Simulation summary

Q: What does DFT (r2SCAN) give for CuBiF4 in R-3m (pressurized to 7.5 GPa)?
A: The (V − V0)/V0 is -8.108 %.

Task: estimate the DFT (r2SCAN) result for In2Al3P2As3 in R3m (pressurized to 2 GPa).
Answer: (V − V0)/V0 -2.576 %

Q: What does DFT (PBEsol) give for Sc5In2N7 in I4/mmm (pressurized to 3 GPa)?
A: The (V − V0)/V0 is -1.428 %.

Q: What does DFT (r2SCAN) give for V5CN4 in R-3m (pressurized to 3 GPa)?
A: The (V − V0)/V0 is -0.894 %.

Task: estimate the DFT (PBE) result for TiBiSc2O6 in R32 (at 2 GPa).
Answer: (V − V0)/V0 -1.675 %

Q: What does DFT (r2SCAN) give for CuCdInO3 in P3m1 (pressurized to 15 GPa)?
A: The (V − V0)/V0 is -8.946 %.

Q: What does DFT (PBE) give for WNiAl3 in I4mm (pressurized to 2.5 GPa)?
A: The (V − V0)/V0 is -1.645 %.

Q: What does DFT (PBE) give for CoRh in P4/mmm (at 3 GPa)?
A: The (V − V0)/V0 is -1.351 %.

Q: What does DFT (PBEsol) give for GaBNSb in R3m (pressurized to 12 GPa)?
A: The (V − V0)/V0 is -8.693 %.

Q: What does DFT (r2SCAN) give for SnSb in P6/mmm (at 6 GPa)?
A: The (V − V0)/V0 is -8.502 %.

Task: estimate the DFT (PBE) result for Rh2S3 in R-3c (at 1.5 GPa).
Answer: (V − V0)/V0 -1.026 %

Task: estimate the DFT (PBE) result for GaSc3O6 in R-3 (pressurized to 3 GPa).
Answer: (V − V0)/V0 -2.109 %